Computed values

With GGA-PBEsol, we obtain for neutral Pt_Ni (next to 4 Co, 4 Ni and 4 Pt) in FeCo₂PtNi₄ [P4mm] (32-atom cell, chemical potentials of the pure elements) a formation energy of 0.26 eV.
Calculations on a neutral Au interstitial in InAu2Bi [Pm] (24-atom cell, from the pure elements) with BEEF-vdW (remark: doubtful: it includes the strain energy of another functional's geometry) yield a formation energy of 1.43 eV.
Calculations on a neutral Si-on-Ge antisite in GeSi3 [Pmmn] (32-atom cell, Si-rich) with PET-MAD-S 1.6 (machine-learned potential) yield a formation energy of 0.00 eV.
With r²SCAN, we obtain for neutral V_O (site 1 of 5) in Sc₂Zn₂O₅ [R3m] (36-atom cell, chemical potentials of the pure elements) a formation energy of 6.29 eV.
Calculations on neutral Al_As (site 2 of 6) in GaAl₆As₆Sb [Cm] (42-atom cell, chemical potentials of the pure elements) with r²SCAN yield a formation energy of 4.02 eV.
Calculations on neutral V_Zn (4-fold site) in Ca₂Pt₄Zn₃Ga [P4̄m2] (30-atom cell, chemical potentials of the pure elements) with HSE (remark: doubtful: it includes the strain energy of another functional's geometry) yield a formation energy of 1.27 eV.
Calculations on neutral V_In (next to 2 As and 2 P) in In₃GaPAs₃ [P1] (32-atom cell, chemical potentials of the pure elements) with TPSS (remark: doubtful: it includes the strain energy of another functional's geometry) yield a formation energy of 3.33 eV.
Calculations on neutral Yᵢ in YPt₃P [Pm] (30-atom cell, chemical potentials of the pure elements) with r²SCAN yield a formation energy of 0.97 eV.
Calculations on neutral In_As (site 2 of 3) in InGa₇P₅As₃ [Cm] (32-atom cell, chemical potentials of the pure elements) with DFT-LDA (remark: doubtful: it includes the strain energy of another functional's geometry) yield a formation energy of 1.97 eV.
With rev-vdW-DF2, we obtain for neutral V_In in Hf₃Rh₂In₃ [P31m] (48-atom cell, chemical potentials of the pure elements) (remark: doubtful: it includes the strain energy of another functional's geometry) a formation energy of 2.19 eV.
Calculations on neutral S_Se (site 5 of 7) in Hf₂Ti₂SSe₇ [P3m1] (36-atom cell, chemical potentials of the pure elements) with DFT-LDA (remark: doubtful: it includes the strain energy of another functional's geometry) yield a formation energy of -0.62 eV.
With mBEEF, we obtain for neutral Siᵢ in SnSi₄ [Imma] (50-atom cell, Si-rich growth conditions) (remark: doubtful: it includes the strain energy of another functional's geometry) a formation energy of 3.90 eV.
Calculations on neutral Mo_Cu in Mo₅CuAl₂ [P4̄m2] (32-atom cell, chemical potentials of the pure elements) with HSE (remark: doubtful: it includes the strain energy of another functional's geometry) yield a formation energy of -1.74 eV.
Calculations on neutral V_Zr (site 3 of 4) in Sr₄Zr₄O₁₁ [P1] (38-atom cell, chemical potentials of the pure elements) with MACE-MPA-0+D3(BJ) (machine-learned potential) yield a formation energy of 1.57 eV.
With HSE, we obtain for neutral Zn_Mg in MgLa₂Zn [Fm3̄m] (32-atom cell, chemical potentials of the pure elements) (remark: doubtful: it includes the strain energy of another functional's geometry) a formation energy of -0.52 eV.
With r²SCAN, we obtain for neutral Nᵢ in Ru₅CuAl₆ [Immm] (24-atom cell, chemical potentials of the pure elements) a formation energy of 1.14 eV.